Simulation summary

MACE-MPA-0 (machine-learned potential) gives a 2D sheet of Ta$_3$CrTe$_7$Se a mixing enthalpy ΔH$_{mix}$ with respect to Ta$_3$CrSe$_8$ and Ta$_3$CrTe$_8$ in the same 2D structure of -18.10 meV per atom.